[r²SCAN] Pt5Cu (P4/mmm, #123), (110) face, 5.8 Å film: work function = 5.57 eV